HSE06 (relaxed in HSE06) predicts that substitutional F at the O site in a-InGaZnO with In:Ga:Zn = 1:1:2 (former O site (originally 3 × Zn at 1.93/2.01/2.11 Å, 1 × In at 2.08 Å)) (remark: a learned potential made the glass; not checked against measurements; one site in one model) has an energy of the oxygen vacancy filling reaction with half a molecule of F2 (defect charge 0 unfilled and +1 filled, Fermi level at the conduction band minimum, negative if favoured) of -3.53 eV and an energy of the oxygen vacancy filling reaction with half a molecule of F2 (defect charge +2 unfilled and +1 filled, Fermi level at the conduction band minimum, negative if favoured) of -4.40 eV.

PBE0-D3(BJ) predicts that the gas-phase reaction Mo(cod)(CO)4 → Mo(cod)(CO)3 + CO (cod: 1,5-cyclooctadiene) (remark: this method missed its lab check) has a bond dissociation enthalpy at 298 K of 161.0 kJ mol⁻¹ and a ΔrS(298 K, 1 bar) of 164 J/(mol K).

HSE predicts that the zinc interstitial (Zn_i) in α-aluminium fluoride (#167) (remark: a lower state may be missing; this method missed its lab check on levels) has a luminescence band width at room temperature for capture of a hole by the defect with charge +1 of 0.90 eV.

B2GP-PLYP-D3(BJ)//ωB97X-D3(BJ) predicts that the gas-phase dissociative electron attachment e⁻ + GeMe3(NH2) → GeMe2(NH2)⁻ + CH3 (remark: not checked against measurements) has a thermochemical onset at 0 K of 2.11 eV.

r2SCAN+rVV10 predicts that SiMe4 adsorbed on bare anatase TiO2(101) (0.86 intact molecules per nm²) has a shortest adsorbate–surface H–Ti distance of 2.57 angstrom.

r2SCAN+rVV10 predicts that wurtzite AlN with Ca on 4.17% of the cation sites and Hf on 4.17% of the cation sites (stress-free, one quasi-random Al44Ca2Hf2N48 cell) has a volume per cation site of 21.56 Å3, a unit-cell c/a ratio of 1.587 and an average internal parameter u of 0.3841.

r²SCAN gives a vacancy of N in h-BN (P63/mmc) (at the measured lattice, charge +1, atom: N with 3 B at 1.41 to 1.48 Å, 2.5 Å from the defect) (remark: the vacancy's electrons may be shared out unevenly) a net Bader charge on N in the ground state of -2.22 e and a shift in the QTAIM atomic charge of N from its value in the defect-free crystal of 0.00 e.

r2SCAN-D4//PBE0-D3(BJ) predicts that the gas-phase reaction MoHF5 → MoF5 + H (remark: not checked against measurements) has a bond dissociation enthalpy at 298 K of 143.9 kJ mol⁻¹.

RPBE//rev-vdW-DF2 predicts that SiBr2 adsorbed on C54-TiSi2(111) with Si termination (remark: the same calculation in rev-vdW-DF2 missed its lab check on binding energies; some starts fell apart, so it may be short-lived) has an adsorption free energy in the harmonic approximation at 200 °C and 10 Pa of 0.06 eV, an adsorption free energy in the harmonic approximation at 300 °C and 10 Pa of 0.33 eV and an adsorption free energy in the harmonic approximation at 400 °C and 10 Pa of 0.59 eV.

LAK on r2SCAN geometries gives germanium-doped 4H-SiC (P6_3mc) with [Ge_C] = 7.6×10²⁰ cm⁻³ (1.56% of that sublattice) (dopants: neutral and periodic, site: quasi-cubic, neighbors: 4 Si, lattice: undoped r2SCAN, site symmetry: 3m, SOC: off) (remark: not checked against measurements; another form is close in energy, and other methods may prefer it; the valence band edge is ill-defined) a doping-induced shift of the lowest sublevel of the split valence band edge of -0.173 eV, a lowest-sublevel spectral weight of the split valence band edge Ev of 63 %, a change in energy with doping of the next-to-lowest level arising from valence band edge splitting of 0.453 eV and a spectral weight carried by the second-lowest component of the split valence band maximum of 34 %.

r²SCAN gives monoclinic (P21/c) Hf0.5Zr0.5O2 with Ba on 3.12% of the cation sites and compensating vacancies on 1.56% of the O sites (clamped to the polar phase's (001) plane at +3% biaxial strain, in its own lowest orientation, one quasi-random Zr16Hf15BaO63 cell) (remark: not checked against measurements) a tr(ε^S)/3 (static, relative) of 19.9, an εzz(0) at fixed strain, z along the film normal, long and twofold axes perpendicular to z of 21.4, an average high-frequency dielectric constant ε∞ of 4.66, a minimum principal value of the static relative permittivity tensor at fixed strain of 17.0, an intermediate principal component of the static permittivity tensor (clamped) of 21.1 and a highest principal static relative permittivity at constant strain of 21.6.

HISS predicts that an In dangling bond (backed by two As and one O) with added OH near the interface of HfO2 on In-terminated InAs(001) (interface 1 (cation-terminated upper (001) face of InAs under HfO2), 0.2 Å into InAs) (remark: one site in one model; shallow levels aren't counted; a lower structure may be missing; the passivant also bonds to other atoms; a nearby site is lower; a lower state of another sort isn't counted) has a q (E_VBM ≤ EF ≤ E_CBM, InAs) of 0.00 e.

r2SCAN with a full core hole gives an O atom (neighbours Ga at 1.86 Å (which has 4 O), Zn at 1.90 Å (4 O), Zn at 1.94 Å (4 O)) in non-crystalline In–Ga–Zn oxide with [In]:[Ga]:[Zn] = 5:1:3 (pristine structure from quench run 2, 1 eV line broadening, absolute energy scale set by the measured peak of ZnO) (remark: such values missed their lab check; a learned potential made the glass) a leading-edge position of the O K-edge XAS at σ_abs = 0.25 Mb of 532.10 eV, a center of mass of the O K-edge XAS spectrum between 528 and 548 eV of 538.56 eV, an O K-edge XANES peak energy (peak 1 of 3) of 534.3 eV, an O K-edge absorption peak energy (2nd of 3 peaks) of 536.7 eV and an energy of the 3rd of 3 absorption maxima at the oxygen K edge of 544.7 eV.

transition-state theory on optB88-vdW//r2SCAN+rVV10 predicts that tricarbonyl(trimethylenemethane)ruthenium adsorbed on a full inhibitor layer of pivalic acid (bound by tBuCOOH → C5H9O2* + ½ H2; 3.8 per nm²), less one molecule per cell, on clean Ru(0001) (1.57 nm² supercell, gas pressure 10 Pa) (remark: not checked against measurements; it binds more strongly between the inhibitors; with estimated vibrations) has a lg θeq for molecular adsorption at 250 °C, with no reactions considered of -7.8.

r²SCAN gives an O atom (bonded to 2 In and 2 Zn; 2.97 Å from the defect) at an O vacancy holding one H (charge +1; as H on metal; the missing O was bonded to 2 In and 2 Zn; nearest metals In at 2.1 Å, Zn at 2.2 Å, In at 2.5 Å, Zn at 2.7 Å and Zn at 2.7 Å) in amorphous In-Zn oxide (In:Zn = 1:3) (remark: such values missed their lab check; a learned potential made the glass) a ¹⁷O quadrupole coupling C_Q (eQV_zz/h) of 1.92 MHz and an asymmetry parameter of the nuclear quadrupole interaction of 0.84.

optB88-vdW//rev-vdW-DF2 predicts that the reaction HCOOH* → CHOH* + O* on Mo(110) precovered with 5.3 Br per nm² (1.12 nm² cell) (remark: the same calculation in rev-vdW-DF2 missed its lab check on clean surfaces' barriers; the layer rearranges into a higher form than its reference, and a lower one may exist; an adsorbed state may be short-lived; the barrier may be too high, as the path starts above the reactants' lowest state) has a reverse barrier height, Eb,rev, from products at infinite separation on the surface of 1.16 eV.

HSE gives F on O's site next to interstitial H in monoclinic HfO2 (P21/c) (charge -1, spin 1/2, on the O site with 3 Hf at a mean 2.08 Å, about C1 symmetry, nucleus: Hf with 7 O at 2.05 to 2.22 Å, 4.08 Å from the atom with the most spin) (remark: this charge is never the stable one) a net spin within the atom's Voronoi cell of 0.022 electrons, a site-projected net spin of s character (PAW sphere) of 0.001 electrons and an atomic d spin population ρd (PAW sphere) of 0.021 electrons.

GGA-PBEsol gives antipolar Pbca-HfO2 with 3.12% of the host cations replaced by strontium and 1.56% of the oxygen sites left vacant to compensate (Hf31SrO63 SQS supercell, one configuration, matched to the polar phase's (001) plane at -1% biaxial strain, own lowest-energy orientation) (remark: not checked against measurements) a shortest cell edge in the pseudocubic setting of 4.973 angstrom, a pseudocubic lattice parameter bpc, with apc ≤ bpc ≤ cpc of 5.097 angstrom and a length of the longest pseudocubic cell edge of 5.188 angstrom.

HSE06-D3//r2SCAN+rVV10 predicts that ClF3 on 1 ML OH-capped 4H-SiC(0001) (one OH atop each top Si) (1.02 intact molecules per nm²) (remark: not checked against measurements; an idealized termination) has an E_ads (negative for stable adsorption) of -0.37 eV.

CCSD(T)//ωB97X-D3(BJ) predicts that the gas-phase DEA reaction (CF3)2CHOH + e⁻ → CF3CH(O)CF3 + H⁻ (parent molecule: hexafluoroisopropanol) (remark: not checked against measurements) has a thermochemical onset at 0 K of 3.99 eV.

r²SCAN predicts that a Ga atom (bonded to 4 O; 3.03 Å from the defect) at interstitial H (charge -1; as H on metal; nearest metals Ga at 1.6 Å, Ga at 2.4 Å, Ga at 2.9 Å, Ga at 3.0 Å and Zn at 3.1 Å) in amorphous Ga-Zn-O with Ga:Zn = 5:1 (remark: not checked against measurements; a learned potential made the glass; usually not the lowest form at this charge; without the cell's charged background, about 0.2 eV higher per unit of positive charge; with the core hole its sign may differ) has a ΔEB(Ga 1s, initial state) with respect to the pristine-film Ga average of 0.18 eV and an initial-state Ga 1s core-level shift (CLS) from the same atom's binding energy in the pristine structure of -0.12 eV.

r2SCAN+rVV10 gives the reaction H(surface) + HBr(g) → Br(surface) + H2(g) on Si0.5Ge0.5(100)-(2×1) surface with one H on each dimer atom, after Br has replaced 4.9 H per nm² (1.23 nm² surface cell) (remark: this method missed its lab check on metals; one random arrangement of the alloy) a mean reaction energy between zero coverage and this coverage of -0.87 eV and a mean ΔE_rxn from 3.3 nm⁻² up to this coverage of -0.76 eV.

PBE0-D3(BJ) gives gaseous Al(dmap)Cl2 (dmap: 1-dimethylamino-2-propoxide) a center-to-ligand Al-N distance of 2.014 angstrom, a center-to-ligand Al-O distance of 1.725 angstrom, a center-to-ligand Al-Cl distance of 2.121 angstrom, a net atomic charge of the central Al (IAO analysis) of 1.10 e and a Bader atomic charge at the Al centre of 2.47 e.

a collision-limit estimate on r2SCAN-D4//PBE0-D3(BJ) gives the gas-phase reaction BiCl2(NHtBu) → BiCl2 + NHtBu (remark: not checked against measurements) a log10 k∞ (s⁻¹), upper bound, 200 °C of -2.7, a log10 k∞ (s⁻¹), upper bound, 300 °C of 1.3 and a log10 k∞ (s⁻¹), upper bound, 400 °C of 4.0.